{"formula": "Mg2YBiO6", "sg": "R3", "case": "neutral Y vacancy, 40 atoms/cell", "xc": "r2SCAN+D3(BJ)-ATM", "net spin magnetisation per cell [μ_B]": 3, "maximum atom-resolved spin moment [μ_B]": 0.727}
{"formula": "Y3Sc4InN8", "sg": "R3m", "case": "neutral Sc vacancy (site 3 of 4), 48-atom cell", "xc": "SCAN+rVV10", "remark": "doubtful: the moment doesn't fit the electron count, so bands are partly filled on this k-mesh", "net spin magnetisation per cell [μ_B]": 1.895, "maximum atom-resolved spin moment [μ_B]": 0.323}
{"formula": "ordered Mg0.25Cd0.75S", "sg": "P3m1", "case": "Cu dopant on a Mg site, 1-in-4 replacement", "xc": "mBEEF", "net spin magnetisation per cell [μ_B]": 1, "maximum atom-resolved spin moment [μ_B]": 0.500}
{"formula": "ZrSn3S8", "sg": "P-3m1", "case": "Br dopant on a S site (site 4 of 4), 1-in-24 replacement", "xc": "r2SCAN+rVV10", "remark": "doubtful", "net spin magnetisation per cell [μ_B]": 0.498, "maximum atom-resolved spin moment [μ_B]": 0.045}
{"formula": "InGa6P5As2", "sg": "R3m", "case": "neutral P vacancy (site 1 of 5), 42 atoms/cell", "xc": "LDA", "remark": "doubtful", "net spin magnetisation per cell [μ_B]": 0.000, "maximum atom-resolved spin moment [μ_B]": 0.000}
{"formula": "L12-ordered CoPt3", "case": "Pd dopant on a Co site, 1-in-8 replacement", "xc": "r2SCAN+rVV10", "remark": "doubtful", "net spin magnetisation per cell [μ_B]": 22.66}
{"formula": "TlCu2InCl6", "sg": "R-3", "case": "Ti substituting for In, 1 in 4", "xc": "WC", "net spin magnetisation per cell [μ_B]": 0.999, "maximum atom-resolved spin moment [μ_B]": 0.806}
{"formula": "Fe2Co", "sg": "I4/mmm", "case": "Mn dopant on a Co site, 1-in-9 replacement", "xc": "r2SCAN+rVV10", "remark": "doubtful", "net spin magnetisation per cell [μ_B]": 66.53}